| Compound | Symmetry | Theory | Remark | Result |
|---|---|---|---|---|
| C₂GaNiV₄ | P6̄m2 | DFT-PBEsol | - | density of states within about 0.2 eV of the Fermi energy 0.632 states/eV per atom; G_VRH 117.0 GPa; Hill-averaged Young's modulus 296.3 GPa; elastic modulus C11 374.0 GPa; elastic modulus C12 125.7 GPa; elastic modulus C13 134.3 GPa |
| AlGa₅Mn₄Ru₂ | I4mm | optB88-vdW | not the ground state | density of states within about 0.4 eV of the Fermi energy 0.763 states/eV per atom; spin polarization near the Fermi level -28.45 %; largest on-site spin moment 2.657 Bohr magnetons |